First-principles data

We ran GGA-PBEsol on CdHg2Zn2S5 (R3m) and found that its orientationally averaged effective hole mass (harmonic average) is 0.205 m_0.
We ran GGA-PBEsol on an ultrathin sheet of Sn3S4Se2 and found that its orientationally averaged effective hole mass (harmonic average) is 0.397 m_0.
When Na2InBiCl6 (R3) (on the lattice of Na2InBiBr6) is calculated with DFT-LDA, the orientationally averaged effective hole mass (harmonic average) is 1.318 m_0.
When Na2ScBiSe2S2 (P2/m) (+0.5% biaxial strain in the (001) plane) is calculated with GGA-PBEsol, the orientationally averaged effective hole mass (harmonic average) is 0.395 m_0, the 50th-percentile optical transition energy is 4.076 eV, the strain energy per atom is 0.307 meV per atom and the average of the two in-plane principal stresses (tension taken as positive) is 0.515 GPa.
We ran AM05 on anticotunnite Li2O (-1.5% biaxial strain in the (100) plane) (remark: doubtful) and found that its orientationally averaged effective hole mass (harmonic average) is 1.488 m_0.
When Sn2SiGeO8 (I-4m2) is calculated with r²SCAN, the orientationally averaged effective hole mass (harmonic average) is 2.714 m_0, the arithmetic mean of the Voigt and Reuss shear moduli is 88.88 GPa, the polycrystalline Young's modulus (Hill) is 234.3 GPa, the second-order elastic constant C11 is 379.8 GPa and the second-order elastic constant C12 is 81.65 GPa.
When Ba2Ga2O5 (Ima2) (on the lattice of Ba2In2O5) is calculated with SCAN (remark: doubtful), the orientationally averaged effective hole mass (harmonic average) is 2.322 m_0.
When C17H10N5O8Se4 (P-1) (on the lattice of C17H10N5O8S4) is calculated with PBEsol+D3(BJ), the orientationally averaged effective hole mass (harmonic average) is 1.991 m_0.